First-principles data

formula & symmetry & theory & result \\
\hline
B2Nb2Ru5V & P4/mbm, #127 & r2SCAN meta-GGA & mean interband ε″ (800–2500 nm) 18 \\
AgMn2Br6 & P-31m & r2SCAN+U+rVV10 & calculated band gap 0.00 eV \\